First-principles data

Within r²SCAN+U, Ca2CrF8 in No. 2 is found to have an occupation n_3d per Cr atom of 3.6, a Cr 3d-band center vs. VBM (occupied states) of -3.39 eV, an occupation n_2p per F atom of 5.6 and a F 2p-band center vs. VBM (occupied states) of -2.63 eV.
Within DFT-r2SCAN, Y2PS in No. 123 is found to have an occupation n_4d per Y atom of 2.1, an occupation n_3p per P atom of 4.0, a DOS-weighted average of E − EF over occupied P 3p states of -3.34 eV, an occupation n_3p per S atom of 4.7 and a DOS-weighted average of E − EF over occupied S 3p states of -5.33 eV.
Within r²SCAN+U, NaMnO2 in Pmmn is found to have an occupation n_3d per Mn atom of 4.9, a Mn 3d-band center vs. VBM (occupied states) of -3.48 eV, an occupation n_2p per O atom of 5.2 and an O 2p-band center vs. VBM (occupied states) of -3.09 eV.
As2OS2 in No. 2 was studied in r²SCAN+rVV10, where its occupation n_3p per S atom equals 4.4 and its S 3p-band center vs. VBM (occupied states) equals -2.44 eV.
BaAg2Bi2 in No. 139 was studied in r²SCAN+rVV10, where its occupation n_6p per Bi atom equals 4.1 and its DOS-weighted average of E − EF over occupied Bi 6p states equals -2.78 eV.
Within DFT-r2SCAN, Ca5InGa2 in No. 140 is found to have an occupation n_5s per In atom of 1.6, a DOS-weighted average of E − EF over occupied In 5s states of -5.21 eV, an occupation n_5p per In atom of 3.7, a DOS-weighted average of E − EF over occupied In 5p states of -0.95 eV, an occupation n_4s per Ga atom of 1.5 and a DOS-weighted average of E − EF over occupied Ga 4s states of -5.93 eV.
Within DFT-r2SCAN, TiVMn2As4 in No. 10 is found to have an occupation n_4s per As atom of 1.7, a DOS-weighted average of E − EF over occupied As 4s states of -11.46 eV, an occupation n_4p per As atom of 3.9 and a DOS-weighted average of E − EF over occupied As 4p states of -3.54 eV.
Nb12ZnSn3 in No. 47 was studied in DFT-r2SCAN, where its occupation n_4d per Nb atom equals 4.3, its DOS-weighted average of E − EF over occupied Nb 4d states equals -1.82 eV, its occupation n_3d per Zn atom equals 9.9, its DOS-weighted average of E − EF over occupied Zn 3d states equals -6.94 eV, its occupation n_5s per Sn atom equals 1.2 and its DOS-weighted average of E − EF over occupied Sn 5s states equals -8.40 eV.
CdBeS2 in No. 122 was studied in DFT-r2SCAN, where its occupation n_4d per Cd atom equals 10, its Cd 4d-band center vs. VBM (occupied states) equals -7.60 eV, its occupation n_3p per S atom equals 4.8 and its S 3p-band center vs. VBM (occupied states) equals -2.29 eV.
Within DFT-r2SCAN, La2ScPt4Sn3 in No. 115 is found to have an occupation n_5d per La atom of 2.1, a DOS-weighted average of E − EF over occupied La 5d states of -2.33 eV, an occupation n_4f per La atom of 0.2, a DOS-weighted average of E − EF over occupied La 4f states of -1.93 eV, an occupation n_3d per Sc atom of 1.7 and a DOS-weighted average of E − EF over occupied Sc 3d states of -2.42 eV.
ZnSeO4·H2O in C2/c was studied in DFT-r2SCAN, where its occupation n_2p per O atom equals 5.0 and its O 2p-band center vs. VBM (occupied states) equals -2.86 eV.
Ca2Au6Sn in No. 164 was studied in DFT-r2SCAN, where its occupation n_5d per Au atom equals 9.8, its DOS-weighted average of E − EF over occupied Au 5d states equals -4.51 eV, its occupation n_5s per Sn atom equals 1.6, its DOS-weighted average of E − EF over occupied Sn 5s states equals -7.68 eV, its occupation n_5p per Sn atom equals 3.2 and its DOS-weighted average of E − EF over occupied Sn 5p states equals -3.39 eV.
Ti2Co2In in No. 71 was studied in DFT-r2SCAN, where its occupation n_3d per Ti atom equals 2.9, its DOS-weighted average of E − EF over occupied Ti 3d states equals -1.96 eV, its occupation n_3d per Co atom equals 7.8, its DOS-weighted average of E − EF over occupied Co 3d states equals -2.38 eV, its occupation n_5s per In atom equals 1.2 and its DOS-weighted average of E − EF over occupied In 5s states equals -6.87 eV.
Within DFT-r2SCAN, VAl8 in No. 139 is found to have an occupation n_3d per V atom of 4.1, a DOS-weighted average of E − EF over occupied V 3d states of -1.66 eV, an occupation n_3p per Al atom of 2.1 and a DOS-weighted average of E − EF over occupied Al 3p states of -4.30 eV.
Within DFT-r2SCAN, Y2ZrPt9 in P4/mmm is found to have an occupation n_4d per Y atom of 2.2, a DOS-weighted average of E − EF over occupied Y 4d states of -3.37 eV, an occupation n_4d per Zr atom of 2.9, a DOS-weighted average of E − EF over occupied Zr 4d states of -3.64 eV, an occupation n_5d per Pt atom of 9.0 and a DOS-weighted average of E − EF over occupied Pt 5d states of -3.19 eV.
PaNbMoO6 in P-31c was studied in r²SCAN+U, where its occupation n_4d per Mo atom equals 4.0, its Mo 4d-band center vs. VBM (occupied states) equals -4.28 eV, its occupation n_2p per O atom equals 4.8 and its O 2p-band center vs. VBM (occupied states) equals -5.25 eV.